Calculated properties

Formula & Symmetry & Method & Re ε$_r$ at 633 nm wavelength & Imaginary part of the relative permittivity at 633 nm \\
\hline
Cu2 Ge1 Si1 Y2 & #187 & r²SCAN & -7.6 & 15 \\
Ag1 Cu4 Gd1 & #216 & r²SCAN & -6.0 & 21 \\
HfTiMoNi & F-43m & r²SCAN & -3.9 & 24 \\
Al4 La2 Pt3 Ru1 & #115 & r²SCAN & -3.8 & 18 \\
Hf4 Ni2 P1 Sb1 & #6 & r²SCAN & 2.6 & 14 \\
Lu1 Po1 Rh1 & #216 & r²SCAN & 13 & 11 \\
B2 C1 La1 Pd2 & #139 & r²SCAN & 8.4 & 11 \\
LaPtCuGa5 & Imm2 & r²SCAN & -3.5 & 28 \\
As2 C2 Nb3 Ti1 & #156 & r²SCAN & 0.61 & 22 \\
Ir3 Nb1 Ti4 & #47 & r²SCAN & -3.2 & 33 \\
D03 NdMg$_3$ & - & r²SCAN & -1.1 & 17 \\
BaPt3Ga4 & P4/mmm & r²SCAN & -7.6 & 15 \\
Ca5PtAg4 & P4/mmm & r²SCAN & -11 & 9.5 \\
PdAg5 & Immm & r²SCAN & -9.5 & 8.5 \\
La2 P3 Pd6 & #189 & r²SCAN & 2.9 & 19 \\
Ba2 O6 Pa1 Pd1 & #123 & r²SCAN & 2.0 & 0.90 \\
Au2 Pd1 Sr1 & #166 & r²SCAN & -5.4 & 13 \\
Al9 La3 Rh2 & #71 & r²SCAN & 0.75 & 25 \\
LaRhIr2Ga4 & R-3m & r²SCAN & 0.57 & 16 \\
C1 Cr1 Ga1 Mn1 & #186 & r²SCAN & 6.4 & 27 \\
Rh5 Zn6 & #71 & r²SCAN & -5.7 & 17 \\
Y3PtAu2 & P4/mmm & r²SCAN & -4.1 & 4.7 \\
Ru4 Ta1 V3 & #166 & r²SCAN & 9.8 & 33 \\
Sr2Ag2Al & Fdd2 & r²SCAN & -12 & 12 \\
Ta2Se & P4/nmm & r²SCAN+rVV10 & -2.2 & 16 \\
hafnium silicon telluride (HfSiTe) & #129 & r²SCAN+rVV10 & 8.7 & 9.5 \\
Cu3 Pd2 Y1 & #191 & r²SCAN & -6.8 & 15 \\
distrontium silicide (Sr$_2$Si) & #194 & r²SCAN & 9.8 & 18 \\
Ge3 W1 Y1 & #194 & r²SCAN & 13 & 17 \\
Ca2PdAu3Zn4 & P-4m2 & r²SCAN & -13 & 12 \\
Au2 La1 Si2 & #139 & r²SCAN & 7.3 & 19 \\
Al1 Hf1 Zn2 & #123 & r²SCAN & 6.3 & 18 \\